Computed values

LaPdSbO6 [P312] was studied in r2SCAN, where its r2SCAN E_g w/o SOC equals 2.22 eV.
Within r2SCAN, Sc2O2Te [I4/mmm] is found to have a r2SCAN E_g w/o SOC of 0.36 eV.
In10SnS14 [Pm] was studied in r2SCAN, where its r2SCAN E_g w/o SOC equals 1.27 eV.
Within r2SCAN, K2SeS2 [Cmc2_1] is found to have a r2SCAN E_g w/o SOC of 1.32 eV.